Computed values

Formula	Symmetry	Case	Functional	Remark	Result
ordered Hf0.5Zr0.5O2	Pc, #7	complex formed by Y incorporated on the Zr sublattice and Y incorporated on the Zr sublattice, modeled as an ordered alloy	r²SCAN	-	metastable transition level above valence band (0/-1) 0.22 eV; metastable transition level above valence band (-1/-2) 0.18 eV
baddeleyite (ZrO2)	-	complex formed by an O vacancy and Sr incorporated on the Zr sublattice	HSE	-	metastable transition level above valence band (+1/0) 0.54 eV; metastable transition level below conduction band (+1/0) 4.67 eV
monoclinic HfO2	P21/c, #14	complex formed by Si incorporated on the Hf sublattice and S incorporated on the O sublattice	HSE	a level of S_O–Si_Hf may be missing	metastable transition level above valence band (+1/0) 1.37 eV; metastable transition level below conduction band (+1/0) 4.32 eV; metastable transition level above valence band (0/-1) 5.44 eV; metastable transition level below conduction band (0/-1) 0.25 eV
α-quartz SiO2	P3221	As on Si's site next to Ga on Si's site	r²SCAN	-	metastable transition level above valence band (0/-1) 4.59 eV; metastable transition level above valence band (-1/-2) 4.53 eV
wurtzite GaN	P63mc, #186	complex formed by the H interstitial and Si incorporated on the Ga sublattice	r²SCAN	-	metastable transition level above valence band (+1/0) 0.84 eV
cuprite (Cu2O)	-	complex formed by the H interstitial and an O vacancy	HSE	-	metastable transition level above valence band (0/-1) 1.31 eV; metastable transition level below conduction band (0/-1) 0.72 eV
monoclinic Ga2O3	-	complex formed by Ti incorporated on the Ga sublattice and S incorporated on the O sublattice	HSE	-	metastable transition level above valence band (+4/+3) 0.43 eV; metastable transition level below conduction band (+4/+3) 3.76 eV; metastable transition level above valence band (+3/+2) 1.84 eV; metastable transition level below conduction band (+3/+2) 2.35 eV; metastable transition level above valence band (+2/+1) 0.74 eV; metastable transition level below conduction band (+2/+1) 3.45 eV
α-Al2O3	R-3c, #167	complex formed by Y incorporated on the Al sublattice and C incorporated on the Al sublattice	r²SCAN	C_Al–Y_Al(-3) can rearrange into a lower defect; C_Al–Y_Al(-3) is lower with its parts further apart; C_Al–Y_Al(-3) has rearranged away from the named sites	metastable transition level above valence band (-2/-3) 5.48 eV
hexagonal La2O3	-	complex formed by the H interstitial and an O vacancy	r²SCAN	-	metastable transition level above valence band (+3/+2) 2.67 eV; metastable transition level above valence band (-1/-2) 3.98 eV